zinc blende indium monoarsenide, H_As, neutral, H relaxed off the site, like an interstitial beside a vacancy, 1e20 defects/cm³; r2SCAN + T-matrix and Boltzmann transport (remark: this method missed its lab check; the host's gap nearly or wholly closes in this functional); mean phonon-defect scattering rate from the mass change alone (0.5 THz) 0.025 ns⁻¹; mean phonon-defect scattering rate from the mass change alone (1 THz) 0.50 ns⁻¹; mean phonon-defect scattering rate from the mass change alone (1.5 THz) 5.1 ns⁻¹; mean phonon-defect scattering rate from the mass change alone (2 THz) 12 ns⁻¹
bixbyite In2O3 (space group Ia-3), Ru on In's site, S6-symmetric In site, charge +2, 3 unpaired electrons, no free-carrier scattering, 1e20 defects/cm³; r2SCAN + T-matrix and Boltzmann transport (remark: this method missed its lab check on dopants that give free carriers; leaves out scattering by the defect's spin or reorientation; the change in the bonds probably reaches beyond the atoms calculated); mean phonon-defect scattering rate from the mass change alone (0.5 THz) 0.00022 ns⁻¹; mean phonon-defect scattering rate from the mass change alone (1 THz) 0.0036 ns⁻¹; mean phonon-defect scattering rate from the mass change alone (1.5 THz) 0.020 ns⁻¹; mean phonon-defect scattering rate from the mass change alone (2 THz) 0.076 ns⁻¹; mean phonon-defect scattering rate from the mass change alone (3 THz) 1.1 ns⁻¹; mean phonon-defect scattering rate from the mass change alone (4 THz) 1.5 ns⁻¹
zinc blende ZnSe (space group F-43m), Al_Zn, charge +1, no free-carrier scattering, 1e20 defects/cm³; r2SCAN + T-matrix and Boltzmann transport (remark: this method missed its lab check on dopants that give free carriers); mean phonon-defect scattering rate from the mass change alone (0.5 THz) 0.0061 ns⁻¹; mean phonon-defect scattering rate from the mass change alone (1 THz) 0.12 ns⁻¹; mean phonon-defect scattering rate from the mass change alone (1.5 THz) 0.94 ns⁻¹; mean phonon-defect scattering rate from the mass change alone (2 THz) 6.2 ns⁻¹; mean phonon-defect scattering rate from the mass change alone (3 THz) 41 ns⁻¹
beta-trisilicon tetranitride (space group P6_3/m), H_N, 2c (on the threefold axis) N site, charge -2, H relaxed off the site, like an interstitial beside a vacancy, no free-carrier scattering, 1e20 defects/cm³; r2SCAN + T-matrix and Boltzmann transport (remark: this method missed its lab check on dopants that give free carriers; this method makes the pure crystal's conductivity far too high); mean phonon-defect scattering rate from the mass change alone (2 THz) 0.026 ns⁻¹; mean phonon-defect scattering rate from the mass change alone (3 THz) 0.17 ns⁻¹; mean phonon-defect scattering rate from the mass change alone (4 THz) 0.33 ns⁻¹; mean phonon-defect scattering rate from the mass change alone (6 THz) 2.1 ns⁻¹; mean phonon-defect scattering rate from the mass change alone (8 THz) 9.1 ns⁻¹; mean phonon-defect scattering rate from the mass change alone (12 THz) 16 ns⁻¹
zinc-blende GaAs (space group F-43m), Au on Ga's site, neutral, 2 unpaired electrons, 1e20 defects/cm³; PBEsol (partly with r2SCAN force constants) + T-matrix and Boltzmann transport (remark: the same calculation in r2SCAN missed its lab check; leaves out scattering by the defect's spin or reorientation; rough, as its electronic state depends on the k-points); mean phonon-defect scattering rate from the mass change alone (0.5 THz) 0.051 ns⁻¹; mean phonon-defect scattering rate from the mass change alone (1 THz) 1.6 ns⁻¹; mean phonon-defect scattering rate from the mass change alone (1.5 THz) 54 ns⁻¹; mean phonon-defect scattering rate from the mass change alone (2 THz) 39 ns⁻¹; mean phonon-defect scattering rate from the mass change alone (3 THz) 23 ns⁻¹; mean phonon-defect scattering rate from the mass change alone (4 THz) 14 ns⁻¹
wurtzite ZnO (space group P63mc), V on Zn's site, charge +1, 2 unpaired electrons, no free-carrier scattering, 1e20 defects/cm³; HSE06 (partly with r2SCAN force constants) + T-matrix and Boltzmann transport (remark: the same calculation in r2SCAN missed its lab check on dopants that give free carriers; leaves out scattering by the defect's spin or reorientation); mean phonon-defect scattering rate from the mass change alone (1.5 THz) 0.040 ns⁻¹; mean phonon-defect scattering rate from the mass change alone (2 THz) 0.13 ns⁻¹; mean phonon-defect scattering rate from the mass change alone (3 THz) 1.5 ns⁻¹; mean phonon-defect scattering rate from the mass change alone (4 THz) 4.0 ns⁻¹
wurtzite AlN (space group P63mc), Ti on Al's site, charge -1, 2 unpaired electrons, no free-carrier scattering, 1e20 defects/cm³; HSE06 (partly with r2SCAN force constants) + T-matrix and Boltzmann transport (remark: the same calculation in r2SCAN missed its lab check on dopants that give free carriers; leaves out scattering by the defect's spin or reorientation); mean phonon-defect scattering rate from the mass change alone (2 THz) 0.075 ns⁻¹; mean phonon-defect scattering rate from the mass change alone (3 THz) 0.44 ns⁻¹; mean phonon-defect scattering rate from the mass change alone (4 THz) 1.7 ns⁻¹; mean phonon-defect scattering rate from the mass change alone (6 THz) 22 ns⁻¹; mean phonon-defect scattering rate from the mass change alone (8 THz) 41 ns⁻¹; mean phonon-defect scattering rate from the mass change alone (12 THz) 32 ns⁻¹
monoclinic gallium sesquioxide, Fe_Ga, octahedral Ga site, charge +1, 2 unpaired electrons, no free-carrier scattering, 1e20 defects/cm³; r2SCAN + T-matrix and Boltzmann transport (remark: this method missed its lab check on dopants that give free carriers; leaves out scattering by the defect's spin or reorientation; the change in the bonds probably reaches beyond the atoms calculated; the longest shear waves are probably too slow); mean phonon-defect scattering rate from the mass change alone (1 THz) 0.0031 ns⁻¹
IGZO (space group R3m), Hf_Zn, ordered model, charge +2, no free-carrier scattering, 1e20 defects/cm³; r2SCAN + T-matrix and Boltzmann transport (remark: this method missed its lab check on dopants that give free carriers; the real, disordered material conducts heat much less well); mean phonon-defect scattering rate from the mass change alone (1.5 THz) 3.4 ns⁻¹